First-principles data

| Formula | Symmetry | System | Theory | Remark | Result |
|---|---|---|---|---|---|
| MoP | P63/mmc | S substituting for P, 25% S | DFT-LDA | - | electronic density of states near the Fermi level (within about 0.4 eV) 0.429 states/eV per atom |
| α-Cr | - | neutral chromium vacancy, 32-atom cell | TPSS | - | electronic density of states near the Fermi level (within about 0.4 eV) 0.765 states/eV per atom |
| β-brass (CuZn) | Pm-3m | iron dopant on a copper site, 25% Fe | optB86b-vdW | - | electronic density of states near the Fermi level (within about 0.4 eV) 0.337 states/eV per atom; spin polarization near the Fermi level 18.09 %; total spin moment per cell 0.845 μ_B; maximum local spin moment 1.182 μ_B |
| CoNi3Si8 | Pm-3m | - | DFT (PBEsol) | doubtful | electronic density of states near the Fermi level (within about 0.4 eV) 0.213 states/eV per atom |
| Hf2WTi2C5 | R3m | boron dopant on a carbon site (site 1 of 5), 20% B | DFT (PBE) | - | electronic density of states near the Fermi level (within about 0.4 eV) 0.302 states/eV per atom |
| Rh5PtB6 | R32 | neutral rhodium vacancy (site 1 of 2), 24-atom cell | DFT (PBEsol) | - | electronic density of states near the Fermi level (within about 0.4 eV) 0.305 states/eV per atom |
| Zr2Rh | I4/mcm | Pd substituting for Rh, 1 in 8 | DFT (PBEsol) | - | electronic density of states near the Fermi level (within about 0.4 eV) 1.235 states/eV per atom |
| β-Nb2N | P-31m | neutral nitrogen vacancy (site 1 of 2), 27-atom cell | DFT (PBEsol) | - | electronic density of states near the Fermi level (within about 0.4 eV) 0.517 states/eV per atom |